Compound & Symmetry & Theory & Effective mass of electrons at an angle of 13° to the crystallographic a axis [m_e] & Electron effective mass along b [m_e] & Electron effective mass along a direction 13° from the reciprocal axis c* [m_e] \\
\hline
monoclinic PuAc2Tl3Se6 & C2/m & r2SCAN+rVV10 & 7.9 & 18 & 24 \\